titanium monosilicide (#62), Ag hopping between interstitial positions, a > c > b | optB86b-vdW on r²SCAN geometries (remark: not checked against measurements) | diffusion barrier along [010] 1.63 eV | activation energy for migration in three dimensions 2.03 eV | highest saddle-point energy along the Ag diffusion path relative to bulk Ag 6.65 eV | ΔE (true interstitial − most stable form, on a host atom's site) 0.17 eV | direct interstitial hopping barrier (no intermediate substitutional configuration) 1.46 eV
Al(C2H5)Cl2/D0_23-ZrAl3(110) (Al-terminated) | optB88-vdW//rev-vdW-DF2 (remark: the same calculation in rev-vdW-DF2 missed its lab check) | surface binding energy of the adsorbate, Eb (negative if bound) -2.00 eV | E_f (vs. Al(s), CH4(g), HCl(g), H2(g)) -3.01 eV
fluorinated MgO(111), with 13.1 bridging F per nm², recoil ejection of Mg from the surface, kick along the outward normal to Mg, 3 Mg-O and 3 Mg-F bonds to the surface, 0.96 Å below the highest atom, 0.91 nm² cell at 0 K, one trajectory at 16.58 eV recoil | r²SCAN molecular dynamics | potential energy gained by the system at time 4.75 fs 1.12 eV | potential energy gained by the system at time 9.74 fs 2.25 eV | potential energy gained by the system at time 14.03 fs 2.40 eV | potential energy gained by the system at time 19.34 fs 3.42 eV | potential energy gained by the system at time 24.07 fs 5.11 eV | potential energy gained by the system at time 30.46 fs 7.65 eV
platinum (#225), under (110)[1-10] shear, all other stress components relaxed | PBEsol (remark: not checked against measurements; sensitive to the electronic smearing; in r2SCAN an instability sets in before the peak) | engineering shear strain γ at the ideal shear strength 21 %
amorphous In-Ga-Zn-O (In:Ga:Zn = 1:2:1), O atom (bonded to 2 In and 1 Zn; 3.48 Å from the defect) at an O vacancy holding one H (charge -1; as H on metal; the missing O was bonded to 2 In and 1 Ga; nearest metals Zn at 1.6 Å, Ga at 1.7 Å, In at 2.3 Å, In at 2.5 Å and In at 3.7 Å) | HSE06 on r²SCAN geometries (remark: such values missed their lab check; a learned potential made the glass; metals trap two of the electrons, and in HSE06 such forms are almost never as stable as charge +1) | ¹⁷O C_Q -2.99 MHz
clean Co(0001), Al atom (bonded to C and Cl, and to 3 Co of the surface) of intact adsorbed AlMe2Cl, surface coverage 1.19 nm⁻² | r²SCAN on r²SCAN+rVV10 geometries (remark: partly dissociated, with a bond stretched by over 18%; at best metastable, as a reacted form is lower) | Bader effective charge of aluminum in the ground state 2.01 e | atoms-in-molecules (AIM) charge on Al with the core vacancy present and its charge counted 1.25 e | Bader electrons gained by the adsorbate upon core-hole creation (overestimates the charge transfer) 1.46
SiCl2F2* → SiCl2F* + F* on Si-terminated HfSi(210) (b < c < a) | harmonic transition-state theory on RPBE//rev-vdW-DF2 (remark: DFT didn't follow the whole path) | log10 kb (s⁻¹ per site, unit coverages) at 300 °C -4.0 | log10 of the probability of reaction per surface impingement from the gas at 300 °C -9.7
the reaction Ni(iPr-amd)2* → Ni(iPr-amd)* + iPr-amd* on Ni/Si-terminated NiSi(111) precovered with 2.6 H per nm², 1.54 nm² cell, iPr-amd: N,N'-diisopropylacetamidinate | harmonic transition-state theory on optB88-vdW//rev-vdW-DF2 (remark: the same calculation in rev-vdW-DF2 missed its lab check on clean surfaces' barriers; the layer rearranges into a higher form than its reference, and a lower one may exist; may be too fast, as any rise to the separated fragments isn't counted) | log10 of the rate constant of the forward reaction in s⁻¹ at 200 °C 11.8 | log10 of the rate constant of the forward reaction in s⁻¹ at 300 °C 11.9 | log10 of the rate constant of the forward reaction in s⁻¹ at 400 °C 12.0 | log₁₀ of the reaction probability per gas-surface collision at 300 °C, without blocking by the layer 0.0
rutile tin(IV) oxide, substitutional Ag impurity at the Sn site (Ag_Sn), total magnetic moment 1 μB for q = 0 and 2 μB for q = -1 | r²SCAN + one-dimensional multiphonon theory with HSE06 coupling (remark: such values missed their lab check badly, and real capture can be far faster) | σn (direct multiphonon, 300 K, q = 0) 4.3e-17 cm²
H2 adsorbed on the F-precovered (7.2 nm⁻²), Si-terminated (112) surface of tetragonal WSi2, slab cell with a surface area of 1.24 nm² | RPBE//rev-vdW-DF2 (remark: the same calculation in rev-vdW-DF2 missed its lab check on clean surfaces; the surface itself rearranges; may include a further rebuilding of the surface) | surface binding energy of the adsorbate, Eb (negative if bound) 0.02 eV | change in adsorption energy relative to the clean surface (positive = weaker binding) 0.00 eV
the aqueous conversion of [Y(H2PO4)2(H2O)6]⁺ (square antiprismatic, singlet, ligand bound by 2 phosphoryl O, protonated at phosphoryl O ×4) to [Y(H2PO4)2(H2O)5]⁺ (dodecahedral, singlet, ligand bound by 2 phosphoryl O and 1 phosphoryl OH, protonated at coordinated phosphoryl O and phosphoryl O ×3), balanced by liquid water; ligand, in any protonation state: phosphate | ωB97M-V/SMD//B3LYP-D4 with no outer waters (remark: not checked against measurements) | ΔG°(25 °C) 14.1 kJ mol⁻¹
aqueous [Au(C3H3N2)2]⁻, linear, singlet, ligand bound by 2 ring N; ligand, in any protonation state: pyrazole | B3LYP-D4/C-PCM with no outer waters | zero-point energy correction 315.0 kJ mol⁻¹ | coordination number of gold 2
amorphous InGaZnO4, O atom (of those within 4 Å) whose 1s level changes most at an O vacancy (charge +2) | LAK with a full core hole on r²SCAN geometries (remark: such values missed their lab check; a learned potential made the glass; some sites include a lasting rearrangement of the glass) | photon energy at which the O K-edge absorption cross-section rises to 0.25 Mb (mean of the 3 sites where the absorber is bonded to 3 In, 1 eV broadening, calibrated on the experimental ZnO peak) 531.08 eV | O K-edge absorption onset averaged over the 7 sites bonded to 1 In and 2 Ga (0.25 Mb threshold, 1 eV broadening, calibrated to the measured ZnO peak) 532.15 eV | ⟨E_onset⟩ of the O K edge (mean of 8 sites coordinated to 1 In + 1 Ga + 1 Zn, σ_abs = 0.25 Mb, broadening 1 eV, aligned to exp. ZnO peak) 531.59 eV
monoclinic zirconium(IV) oxide (#14), complex formed by a substitutional F impurity at the O site and a substitutional Nb impurity at the Zr site (F_O–Nb_Zr), charge +1, spin 1/2, on the O site with 3 Zr at a mean 2.09 Å, about C1 symmetry, nucleus: Nb with 6 O at 1.99 to 2.22 Å and 1 F at 2.23 Å, part of the defect and with the most spin | HSE06 (remark: not checked against measurements) | nuclear quadrupole coupling constant for niobium-93 98.6 MHz | quadrupole asymmetry parameter 0.85
interstitial H in amorphous In2O3 (in cells of 150 atoms), charge -1, with H bonded to In at 1.81 Å, and 2.56 Å from the nearest O | r2SCAN (remark: a learned potential made the glass; this method's wavenumbers just missed their lab check) | largest harmonic wavenumber of the hydrogen vibrations 1472 cm⁻¹ | Bader charge of H -0.43 e
hydroxylated anatase TiO2(001) at a terminal OH coverage of 4.7 nm⁻², Ti atom (in Br3Ti; bonded to 3 Br, and to 2 O of the surface) of the adsorbed product of the step O-H* + TiBr4 → O-TiBr3* + HBr, surface coverage 0.78 nm⁻² | HSE06 ΔSCF on r²SCAN+rVV10 geometries (remark: its lab check passed, but had no case like this; the real surface's full reconstruction is left out; its calibration, in a metal, may not carry over; the product may have lower forms; less sure for a transition metal in a compound) | binding energy Eb of the titanium 2p3/2 level with respect to the vacuum level of the surface without adsorbates (calibrated to one measured line) 463.10 eV
perovskite BaZrO3 with Ba partly replaced by 1 Bi and 1 K in 8 formula units, most stable configuration found, stress-free, Pm symmetry, pseudocubic setting (a ≤ b ≤ c) | PBEsol (remark: not checked against measurements; the cell is polar, so this may be a frozen ferroelectric's response; includes local shifts around the defects) | ionic polarization calculated from formal charges 16.3 μC/cm²
clean Ge(111)-2x2, adatom model, reaction AlCl3(g) → AlCl2* + Cl* (dissociative adsorption; AlCl2 goes to the Ge rest atom and Cl to the Ge adatom) at an adatom and the nearest rest atom (bare Ge and bare Ge), in-plane supercell area 1.66 nm² | r²SCAN+rVV10 | ZPE(adsorbed state before reaction) − ZPE(separated reactants) 0.02 eV | change in zero-point energy from the separated reactants to the product 0.02 eV
amorphous In-Ga-Zn-O (In:Ga:Zn = 1:4:1), O atom (bonded to 3 Ga; 2.81 Å from the defect) at an O vacancy with one H 2.6 Å away (charge -1; as H on metal; the missing O was bonded to 1 In and 2 Ga; the metals nearest to the vacant site are Ga at 1.4 Å, In at 1.9 Å, Ga at 2.1 Å, Zn at 3.1 Å and Ga at 3.4 Å) | HSE06 on r²SCAN geometries (remark: such values missed their lab check; a learned potential made the glass; metals trap two of the electrons, and in HSE06 such forms are almost never as stable as charge +1) | ¹⁷O C_Q 4.38 MHz
orthorhombic Hf0.5Zr0.5O2 slab between the (111) surfaces of two TiN electrodes, N atom (bonded to 4 Ti at 1.85 to 2.42 Å; 2.2 Å from the defect's centre; 0.4 Å into the electrode from the electrode's outer plane that the polarization points towards) at interstitial O (2.6 Å into the electrode from the electrode's outer plane that the polarization points towards) in a stack | r²SCAN ΔSCF (remark: atoms' shifts narrowly missed their lab check; one small model of the interface; a lower structure may be missing; the stack's own moments are left out) | EB(N 1s, with defect) − EB(N 1s, same atom without defect) -1.15 eV
Ta(NMe2)5 adsorbed on fluorinated bixbyite Y2O3(111), with 3.1 bridging F per nm², coverage 0.52 per nm², intact | r²SCAN+rVV10 (remark: not checked against measurements) | adsorption energy, negative when adsorption is favourable -1.38 eV
O-site vacancy in 1:2 Sn:Zn amorphous oxide (cation atomic ratio), average over 5 sites with 1 Sn + 2 Zn around the O site, EF at the CBM, relative to ½O2 | HSE06 (remark: a learned potential made the glass; not checked against measurements; some of its traps are shallow in r2SCAN, and may ionise in a larger cell) | energy required to form the defect in charge state 0 2.96 eV
beta-carborundum, substitutional Ca impurity at the C site (Ca_C), charge state +2, Ca relaxed off-center | HSE06 (remark: from a small supercell, whose images affect the defect strongly) | Ca self-force constant along the softest principal axis 5.2 eV/Å² | intermediate principal on-site spring constant k_mid of calcium 14.6 eV/Å² | maximum principal value of the onsite force-constant tensor Φii of the calcium atom 23.6 eV/Å²
W2C (P-31m), Pd migration by the vacancy mechanism, on W's site, paired with a vacancy of W, rich limits set by the pure elements or spontaneous vacancies, ignoring other compounds | PBEsol on r²SCAN geometries (remark: the same calculation in r2SCAN missed its lab check; diffusion in real samples may be far faster) | Q with thermal equilibrium vacancies (W-rich limit) 4.63 eV | Q with thermal equilibrium vacancies (C-rich limit) 4.52 eV
rearranged form of bare β-Si3N4(0001), one impact of a neutral 5 eV H atom, incident along the normal, on a line that passes 1.78 Å from N 0.8 Å below the top and 0.46 Å from Si 1.9 Å below the top, slab at 0 K | PBEsol molecular dynamics (remark: not checked against measurements; one trajectory, not a mean) | outgoing kinetic energy of the scattered hydrogen projectile 4.55 eV | E_out/Ein for reflected H 90.9 %
nitrided 4H-SiC/SiO2 stack with (0001) and (000-1) interfaces, Si atom (bonded to 4 O at 1.61 to 1.75 Å; 2.5 Å from the defect's centre; 4.6 Å into the amorphous SiO2 from the interface at the Si face (0001) of 4H-SiC) at an O vacancy (charge +1; spin moment 1 μB; 5.4 Å into the amorphous SiO2 from the interface at the C face (000-1) of 4H-SiC) in a stack | PBEsol ΔSCF on HSE06 geometries (remark: atoms' shifts narrowly missed their lab check; one small model of the interface; the mean of any spin-split line; the carrier is trapped on other atoms nearby; the frozen core made Si's shifts 12% too large in test molecules; not converged with the cell's size) | EB(Si 2p, with defect) − EB(Si 2p, same atom without defect) 1.21 eV
amorphous oxide of In and Zn in the atomic ratio 5:1, O atom (bonded to 3 In and 1 Zn; 2.99 Å from the defect) at interstitial H (charge -1; as H on metal; nearest metals In at 1.9 Å, In at 1.9 Å, In at 3.2 Å, In at 3.2 Å and In at 3.5 Å) | r2SCAN (remark: not checked against measurements; a learned potential made the glass; usually not the lowest form at this charge; includes a lasting rearrangement of the glass; without the cell's charged background, about 0.2 eV higher per unit of positive charge; with the core hole its sign may differ) | initial-state oxygen 1s core-electron binding energy minus its mean value in the film without defects 0.15 eV | ΔEB(O 1s, initial state) with respect to the same site in the defect-free cell 0.20 eV
GaS 4-layer slab, AbbA/BccB/CaaC/AccA stacking, site order: bottom to top, uppercase = anion | rev-vdW-DF2 (remark: not checked against measurements) | van der Waals gap between the facing atomic planes of layers 1 and 2 from the bottom 3.131 angstrom | van der Waals gap between the facing atomic planes of layers 2 and 3 from the bottom 3.125 angstrom | van der Waals gap between the facing atomic planes of layers 3 and 4 from the bottom 3.163 angstrom
H interstitial near the interfaces of ZrO2 on SiO2 on Si(001), depth 0.7 Å in the amorphous SiO2, from interface 2 (the first interface between SiO2 and ZrO2), 1 O neighbours in charge state +1, 1 Si in charge state -1 | HSE06 (remark: one site in one model; its depth differs with its charge) | total spin magnetic moment (q = -1) 0.00 Bohr magnetons | distance from the H atom to its nearest bonded neighbor, Si, in the -1 charge state 1.465 angstrom | intrinsic atomic orbital (IAO) partial charge of H in charge state -1 -0.19 e
Si0.75Ge0.25(001) channel strained to Si with HfO2/SiO2 as gate dielectric, Si vacancy with added 2 H (charge 0; 2.5 Å into the Si0.75Ge0.25 from the Si0.75Ge0.25/SiO2 interface at the channel's upper face; nearest its centre are H at 0.9 Å, H at 0.9 Å and Si at 2.3 Å) in a stack | PBEsol on HSE06 geometries (remark: atoms' shifts narrowly missed their lab check; one small model of the interface; the alloy is an ordered stand-in) | defect-induced initial-state Si 2p CLS of a single atom at 2.3 Å from the centre of the defect -0.35 eV | defect-induced initial-state Si 2p CLS of a single atom at 2.4 Å from the centre of the defect -0.25 eV | defect-induced initial-state Si 2p CLS of a single atom at 2.5 Å from the centre of the defect 0.26 eV | defect-induced initial-state Si 2p CLS of a single atom at 2.7 Å from the centre of the defect 0.11 eV | defect-induced initial-state Si 2p CLS of a single atom at 3.5 Å from the centre of the defect 0.28 eV | defect-induced initial-state Si 2p binding-energy shift averaged over 2 atoms 3.7 Å from the defect center -0.03 eV
amorphous oxide of Ga and Zn in the atomic ratio 1:2, O atom (of a hydroxyl; neighbours Zn at 1.97 Å (which has 4 O), Zn at 2.07 Å (4 O), Zn at 2.08 Å (4 O); H at 0.973 Å; 0.97 Å from the defect) at interstitial H (charge +1; as a hydroxyl; nearest metals Zn at 2.5 Å, Zn at 2.5 Å, Zn at 2.5 Å, Zn at 2.8 Å and Zn at 2.8 Å) | r²SCAN with a full core hole (remark: such values missed their lab check; a learned potential made the glass) | O K-edge XAS onset shift vs. the same atom in the defect-free structure 2.35 eV | O K-edge XAS spectral centroid relative to that of the same atom in the absence of the defect 0.73 eV
alpha-quartz germanium(IV) oxide, substitutional Y impurity at the Ge site (Y_Ge), total magnetic moment 2 μB for q = +1 and 1 μB for q = 0 | DD-r²SCAN (remark: it has rearranged away from the named sites; the same atoms are lower as another defect; the spin is unsure; such values missed their lab check) | vertical photoluminescence energy for electron capture at charge +1 3.33 eV | vertical photoionisation energy for electron release from charge state 0 6.88 eV | photon energy of vertical emission on hole capture at charge 0, if radiative 0.94 eV | vertical photoionization energy for hole emission from charge state +1 4.50 eV